Computed values

Q: What does the bands' velocities (r2SCAN, with PBEsol's spin-orbit correction) give for TiTa5Re4 (space group P4/mmm) (spin-orbit: if heavy)?
A: The bare plasma frequency from the r2SCAN functional, after any correction for spin-orbit effects is 4.64 eV.

Task: estimate the r2SCAN result for DyGaSn (space group Cmcm).
Answer: V/N 23.9 A^3/atom

Task: estimate the RPBE result for Sr3Nb3Mo4S14F3 (space group P-6) (compare: elements).
Answer: RPBE equilibrium volume 21.50 A^3/atom and RPBE enthalpy of formation ΔHf at 0 K -1.496 eV atom⁻¹

Task: estimate the r2SCAN+rVV10 result for LiHfZrRh2CuSn2 (space group R3m).
Answer: calculated energy gap 0.35 eV

Q: What does r2SCAN give for BaOs2Si2 (space group I4/mmm)?
A: The V/N is 20.5 A^3/atom.

Q: What does r2SCAN, for the best-conducting or the mean polarisation give for Nb5Se4 (space group I4/m) (remark: above a zero of ε1 at 1.88 eV that is too damped to count)?
A: The lowest plasmon energy for the most conductive or the average polarisation is 21.89 eV.

Q: What does r2SCAN give for LiSr2Ge6 (space group Amm2)?
A: The median-to-maximum ratio of the plasma frequencies along the three principal axes is 0.95, the solar absorptance of a flat surface is 35 %, the light transmittance τv of a layer of thickness 10 nm under daylight illumination is 39 %, the localised surface plasmon Q factor (−ε1/ε2) for 633 nm light is 0.37, the R(633 nm) is 65 % and the reflectance contrast between polarisations at 633 nm is 38 points.

Q: What does HSE06 give for K2BiTaO6 (space group Fm-3m)?
A: The calculated energy gap is 2.35 eV.

Q: What does r2SCAN give for Lu2SnS5 (space group Pmmn)?
A: The ρ_calc is 5.21 g/cm³ and the energy of cohesion is 4.94 eV atom⁻¹.

Task: estimate the r2SCAN+U result for Ni4SiO7(11-20) surface (space group P6_3).
Answer: surface energy σ 1.23 J/m²

Task: estimate the PBEsol result for BiScTeO6 (space group P212121).
Answer: calculated minimum direct band gap 2.76 eV

Q: What does r2SCAN give for NaTaO2 (space group P2_1/m)?
A: The bulk modulus K is 145 GPa.